Calculated properties

Q: What does GGA-PBE give for orthorhombic NbSbO<sub>5</sub> [Cmc2<sub>1</sub>, No. 36] (remark: doubtful: it includes the strain energy of another functional's geometry)?
A: The E<sub>mix</sub> (ref. Sb<sub>2</sub>O<sub>5</sub> and Nb<sub>2</sub>O<sub>5</sub>, both Cmcm) is 16.07 meV per atom.

Q: What does GGA-PBEsol give for monoclinic Nb<sub>3</sub>SbO<sub>10</sub> [Cm, No. 8]?
A: The E<sub>mix</sub> (ref. Sb<sub>2</sub>O<sub>5</sub> and Nb<sub>2</sub>O<sub>5</sub>, both Cmcm) is 16.41 meV per atom.